Compound; System; Theory; Remark; Mean ICOHP for F-Zn pairs where the added F binds to 3 Zn [eV]; Mean F-Zn bond order (ICOBI) for added F bonded to 3 Zn
initially clean wurtzite ZnO (10-10) with 3.0 O per nm² replaced by F at 2 F per O; 1.34 nm² surface cell; r²SCAN+rVV10; from a provisional projection; -1.20; 0.12